DFT results

When an Al-site vacancy (VAl) in θ-alumina (on the Al site with 4 O neighbours at a mean 1.77 Å, net spin 3 μB at charge 0 and 2 μB at charge -1) is calculated with DD-r²SCAN (remark: the spin is unsure; such values missed their lab check), the emission FWHM at 0 K for electron capture in charge state 0 is 0.88 eV.
We ran HSE06 hybrid DFT on a F–H defect pair (F_O–H_i) in HZO (Pc, no. 7) (on the O site with 1 Hf + 2 Zr neighbours at a mean 2.11 Å, net spin 1 μB at charge +1 and 0 μB at charge 0, in a metastable form at charge 0) (remark: one charge is never the lowest (negative U); the host also self-traps holes; such values missed their lab check) and found that its free-to-bound emission linewidth at 0 K (hole capture in charge state 0) is 0.48 eV.
When Tc incorporated on the Zr sublattice (TcZr) in monoclinic zirconia (net spin 2 μB at charge +1 and 3 μB at charge 0) is calculated with HISS (remark: such values missed their lab check), the emission FWHM at 0 K for electron capture in charge state +1 is 0.63 eV.
When N on C's site next to a vacancy of C in 4H-SiC (P63mc) (on the hexagonal site of C and the quasi-cubic site of C, net spin 0 μB at charge +1 and 1 μB at charge 0, in a metastable form at charge 0) is calculated with DD-r²SCAN (remark: a lower electronic state was found; such values missed their lab check), the emission FWHM at 0 K for electron capture in charge state +1 is 0.32 eV and the free-to-bound emission linewidth at 0 K (hole capture in charge state 0) is 0.38 eV.
We ran HISS on a Hf–O defect pair (Hf_Si–O_i) in β-silicon nitride (net spin 1 μB at charge -1 and 0 μB at charge -2, in a metastable form at charge -2) (remark: one charge is never the lowest (negative U); such values missed their lab check) and found that its emission FWHM at 0 K for electron capture in charge state -1 is 0.70 eV and its free-to-bound emission linewidth at 0 K (hole capture in charge state -2) is 0.55 eV.
We ran DD-r²SCAN on O on N's site next to interstitial H in wurtzite GaN (P63mc) (net spin 1 μB at charge +1 and 0 μB at charge 0, in a metastable form at charge +1) (remark: one charge is never the lowest (negative U); the pair isn't bound at some charges; such values missed their lab check) and found that its emission FWHM at 0 K for electron capture in charge state +1 is 0.59 eV.
When an Au–S defect pair (AuSi–SSi) in silicon (net spin 2 μB at charge +1 and 1 μB at charge 0) is calculated with r2SCAN meta-GGA (remark: the spin is unsure; such values missed their lab check), the free-to-bound emission linewidth at 0 K (hole capture in charge state 0) is 0.11 eV.
When a Sn–Li defect pair (Sn_Hf–Li_i) in monoclinic hafnium oxide (net spin 1 μB at charge 0 and 0 μB at charge -1, in a metastable form at charge 0) is calculated with DD-r²SCAN (remark: one charge is never the lowest (negative U); such values missed their lab check), the emission FWHM at 0 K for electron capture in charge state 0 is 0.56 eV.
We ran HSE06 hybrid DFT on Ti incorporated on the Mg sublattice (TiMg) in magnesium oxide (net spin 0 μB at charge +2 and 1 μB at charge +1) (remark: such values missed their lab check) and found that its free-to-bound emission linewidth at 0 K (hole capture in charge state +1) is 0.74 eV.
When a W–vacancy defect pair (WIn–VZn) in IGZO (P2/m, no. 10) (with its cations ordered, on the In site with 6 O neighbours at a mean 2.19 Å, net spin 1 μB at charge +2 and 0 μB at charge +1) is calculated with HISS (remark: such values missed their lab check), the emission FWHM at 0 K for electron capture in charge state +2 is 0.48 eV.
We ran DD-r²SCAN on a C–H defect pair (C_O–H_i) in beta-gallium oxide (on the O site with 3 Ga neighbours at a mean 1.91 Å, net spin 0 μB at charge +3 and 1 μB at charge +2, in a metastable form at charge +3) (remark: it has rearranged away from the named sites; one charge is never the lowest (negative U); the host also self-traps holes; such values missed their lab check) and found that its free-to-bound emission linewidth at 0 K (hole capture in charge state +2) is 0.59 eV.
We ran HSE06 hybrid DFT on Al on Ge's site next to In on Ge's site in diamond-cubic Ge (Fd-3m) (net spin 1 μB at charge -1 and 0 μB at charge -2) (remark: the pair isn't bound at some charges; such values missed their lab check) and found that its emission FWHM at 0 K for electron capture in charge state -1 is 0.12 eV and its free-to-bound emission linewidth at 0 K (hole capture in charge state -2) is 0.10 eV.
We ran DD-r²SCAN on a C–Cu defect pair (C_O–Cu_i) in α-quartz silica (P3221, no. 154) (net spin 1 μB at charge 0 and 0 μB at charge -1, in a metastable form at charge -1) (remark: such values missed their lab check) and found that its emission FWHM at 0 K for electron capture in charge state 0 is 0.61 eV and its free-to-bound emission linewidth at 0 K (hole capture in charge state -1) is 0.63 eV.
When N incorporated on the O sublattice (NO) in cuprite cuprous oxide (net spin 1 μB at charge 0 and 0 μB at charge -1) is calculated with r2SCAN meta-GGA (remark: such values missed their lab check), the emission FWHM at 0 K for electron capture in charge state 0 is 0.12 eV and the free-to-bound emission linewidth at 0 K (hole capture in charge state -1) is 0.12 eV.
We ran DD-r²SCAN on an As-site vacancy (VAs) in cubic boron arsenide (net spin 0 μB at charge +1 and 1 μB at charge 0) (remark: the same atoms are lower as another defect; such values missed their lab check) and found that its emission FWHM at 0 K for electron capture in charge state +1 is 0.10 eV and its free-to-bound emission linewidth at 0 K (hole capture in charge state 0) is 0.10 eV.
We ran r2SCAN meta-GGA on Na incorporated on the Al sublattice (NaAl) in aluminum nitride (net spin 3 μB at charge +1 and 2 μB at charge 0) (remark: the spin is unsure; such values missed their lab check) and found that its emission FWHM at 0 K for electron capture in charge state +1 is 0.40 eV.